Simulation summary

When the Ga 2p core level of In7GaO12 in C2/c (reference: gallium, in space group 64) is calculated with DFT-r2SCAN, the binding energy relative to the valence band maximum is 1115.27 eV, the core-level binding energy shift is -1.13 eV, the initial-state contribution to the core-level shift is -3.17 eV and the screening contribution to the core-level shift is 2.04 eV. When the S 2p core level of HfS3 in P21/m (reference: 2H-TaS2, in space group 194) is calculated with DFT-r2SCAN, the binding energy relative to the valence band maximum is 161.32 eV, the core-level binding energy shift is 0.51 eV, the initial-state contribution to the core-level shift is -0.15 eV and the screening contribution to the core-level shift is 0.66 eV. We ran DFT-HSE06 on Cu 2p3/2 in BaCu3InS4 in Ama2, No. 40 and found that its binding energy relative to the valence band maximum is 929.74 eV. We ran DFT-HSE06 on Mo 3d5/2 in La2MoO6 in I-42m, No. 121 and found that its binding energy relative to the valence band maximum is 228.46 eV. We ran DFT-HSE06 on O 1s in BaCuP2O7 in P-1, No. 2 and found that its binding energy relative to the valence band maximum is 527.91 eV. We ran DFT-HSE06 on the In 3d5/2 core level of In3AlAs4 in P-43m and found that its binding energy relative to the valence band maximum is 441.19 eV. We ran DFT-r2SCAN on Sr 3d in KSrPuF6 in P-31c, No. 163 (reference: strontium, in space group 225) and found that its binding energy relative to the valence band maximum is 135.02 eV, its core-level binding energy shift is 0.82 eV, its initial-state contribution to the core-level shift is -1.91 eV and its screening contribution to the core-level shift is 2.72 eV. We ran DFT-r2SCAN on the Ti 2p core level of ZrTiO4 in P2/c (reference: titanium, in space group 194) and found that its binding energy relative to the valence band maximum is 455.11 eV, its core-level binding energy shift is 1.31 eV, its initial-state contribution to the core-level shift is -0.57 eV and its screening contribution to the core-level shift is 1.87 eV.